DFT results

- Sc33GeN31 (P4mm): r²SCAN maximum atomic magnetic moment μ_max 0.19 μ_B, Js 0.01 T, magnitude of the spin polarization at the Fermi level 22 %
- Ti2AlN MAX phase: r²SCAN mean atomic volume 13 Å³/atom
- Si4B6O17 (C2): r²SCAN+rVV10 formation energy from the elements -2.7 eV per atom
- PtGe2O6 (P4_2/mnm), Cu_{i}: the study of a defect (r²SCAN, against HSE06's band edges) defect formation energy at mid-gap under the most favorable growth conditions 4.29 eV, interstitial incorporation energy of copper from its elemental phase, with the Fermi level at the centre of the band gap 3.41 eV
- GeNbVTe4 (P2_1): r²SCAN+rVV10 mean atomic volume 26 Å³/atom
- W4CoNi4Pt3 (Pmm2): r²SCAN compression modulus 281 GPa
- GeSi9 (R-3m): HSE06+D3 calculated energy band gap 0.8 eV
- YFe2Co5B2 (Cmmm): r²SCAN (remark: the magnetic order is undecided) maximum atomic magnetic moment μ_max 2.99 μ_B, Js 0.00 T, magnitude of the spin polarization at the Fermi level 0.00 %, energy of the lowest non-ferromagnetic order relative to the ferromagnetic state -3 meV per magnetic atom
- (112) Sr5Ge3 surface (P4/ncc): r²SCAN surface energy per unit area 0.6 J/m^2
- Rb2K5Li5Ba5Zn6GeF36 (Cm): r²SCAN ρ 4.56 g/cm³, E_hull (compound itself excluded from the hull) 32 meV atom⁻¹, atomization energy per atom 4.33 eV per atom
- Ba2ZrSe4 (I4/mmm): HSE06 calculated minimum vertical gap between the valence and conduction bands 1.05 eV, calculated SOC-corrected band gap 0.85 eV
- Nd2O3 (P-3m1): r²SCAN0 (remark: 4f levels left out) calculated energy band gap 6.3 eV [experiment: band gap = 4.4 eV]
- Na2ThP2 (P-3m1): r²SCAN ρ 4.60 g/cm³, atomization energy per atom 4.02 eV per atom
- SbB3S6 (P-1), gap: HSE06, wavelength: 589, thickness: 500: r²SCAN with spin-orbit coupling, by independent particles and with the shift to HSE06's gap, where absorption reaches 1 per μm (remark: by direct transitions alone, 0.05 eV above the indirect gap) absorption onset (α = 1 μm⁻¹) with SOC 3.24 eV
- BeSnAsP (I2_12_12_1): r²SCAN+rVV10 ρ 4.66 g/cm³, E_hull (compound itself excluded from the hull) 5 meV atom⁻¹, atomization energy per atom 3.76 eV per atom
- Li2BaSrSb2 (P-3m1): r²SCANh mean atomic volume 30 Å³/atom
- GdDy3Ni4 (Pm): r²SCAN G-modulus 20 GPa, Young's modulus 56 GPa
- (103) OsIr surface (P4/mmm), slab: large: r²SCAN ΔE_N* (r2SCAN) -1.27 eV, ΔE_O* (r2SCAN) -0.55 eV, difference in adsorption energies (N minus O) at the r²SCAN level -0.72 eV
- HgBe2Te3 (Cc): r²SCAN+rVV10 ρ 6.44 g/cm³, E_hull (compound itself excluded from the hull) 25 meV atom⁻¹, atomization energy per atom 3.01 eV per atom
- Sr5Sb2As (Pnma): r²SCAN+rVV10 calculated energy band gap 0.5 eV
- Ni(HCO3)2 (Pbca): r²SCAN+U mean atomic volume 10 Å³/atom
- Hf2Zr6B5AsN4 (P63/mmc): r²SCAN mean atomic volume 12 Å³/atom
- B5C6N5 (Cc): r²SCAN mean atomic volume 9 Å³/atom
- AlSbTe3 (R3m): HSE06 calculated energy band gap 1.0 eV
- Co2Te2BrCl (Pmm2): r²SCAN+rVV10 maximum atomic magnetic moment μ_max 0.51 μ_B, Js 0.00 T, magnitude of the spin polarization at the Fermi level 0.00 %, energy of the lowest non-ferromagnetic order relative to the ferromagnetic state -11 meV per magnetic atom
- (010) CuReO4 surface (Pnma): r²SCAN+U+rVV10 (remark: may be polar) surface energy per unit area 0.7 J/m^2
- (0001) Na2SrBi3ReO13 surface (P-3), atoms: as cut: HSE06, as a correction to r²SCAN+rVV10 HSE06 ionization potential 9.85 eV, electron affinity (EA) from the HSE06 hybrid functional 7.16 eV
- Na2CdTiSe4 (Pc): r²SCAN+rVV10 formation energy from the elements -1.1 eV per atom
- Ba4Ag3Si20 (P-43n): r²SCAN ρ 4.19 g/cm³, E_hull (compound itself excluded from the hull) 83 meV atom⁻¹, atomization energy per atom 4.23 eV per atom, total density of states (TDOS) at EF 0.35 per eV per atom
- Pt5Al2Ge (Pbam): r²SCAN magnetization M 0.0 μ_B/atom
- NaFeO3 (Imma): r²SCAN+U mean atomic volume 10 Å³/atom
- Ca4Bi9CdSbO30 (P312): r²SCAN+rVV10 calculated energy band gap 1.4 eV